{"compound": "trigonal NbVC", "space_group": "#156", "method": "vdW-DF-cx", "remark": "doubtful: the average over energy may be far from the value at the Fermi level itself, and can even change the other way", "density of states within about 0.4 eV of the Fermi energy [states/eV per atom]": 0.628}
{"compound": "orthorhombic PtNi3Si4", "space_group": "#26", "system": "Sn-on-Si substitution (site 2 of 4), 12.5% Sn", "method": "DFT (PBEsol)", "density of states within about 0.4 eV of the Fermi energy [states/eV per atom]": 0.292}
{"compound": "zincblende AlN", "system": "(110) face, 6.2 Å film", "measured": "AlN (P63mc): electron affinity 1.9 eV", "method": "DFT (LDA)", "conduction band minimum below the vacuum level [eV]": 3.60}
{"compound": "rhombohedral InGaZnO4", "space_group": "#160", "system": "(11-20) face, 8.3 Å film", "method": "DFT (PBEsol)", "conduction band minimum below the vacuum level [eV]": 4.75}
{"compound": "hexagonal Ti5Ge3", "space_group": "#193", "system": "neutral N interstitial, 32-atom cell, Ge-rich", "method": "MACE-MPA-0 (machine-learned potential)", "formation energy E_f [eV]": -3.77}
{"compound": "hexagonal Re2C", "space_group": "#194", "method": "DFT (r2SCAN)", "density of states within about 0.4 eV of the Fermi energy [states/eV per atom]": 0.247}
{"compound": "stishovite (SiO2)", "space_group": "P42/mnm", "system": "(100) surface, 6.4 Å film", "measured": "SiO2 (amorphous): ionisation energy 9.4 eV", "method": "r2SCAN+D3(BJ)", "VBM depth below vacuum [eV]": 9.16}
{"compound": "monoclinic In2GaAl3P6", "space_group": "#8", "method": "DFT (PBEsol)", "compression modulus [GPa]": 79}